Calculated properties

wurtzite-stannite Cu2ZnGeS4 in Pmn21 by HSE06 → net magnetic moment μ 0.00 μB per atom
Sn15MoTe16 (tin molybdenum telluride) in Im-3m by r2SCAN+rVV10 → net magnetic moment μ 0.12 μB per atom
Ge3As2Se6 in R-3m by HSE06+D3 → net magnetic moment μ 0.00 μB per atom
Li4Ni3Mn3W2O16 in Cm by r2SCAN+U → net magnetic moment μ 0.04 μB per atom
Li3LaPd2 intermetallic in P6/mmm by r2SCAN → net magnetic moment μ 0.00 μB per atom
PrCrTeO6 in P-31c by r2SCAN+rVV10 (remark: 4f moments left out) → net magnetic moment μ 0.00 μB per atom
Pt5ZnAs in P4/mmm by r2SCAN+rVV10 → net magnetic moment μ 0.00 μB per atom
LiCd2InSe4 (lithium cadmium indium selenide) in Pmn21 by r2SCAN → net magnetic moment μ 0.00 μB per atom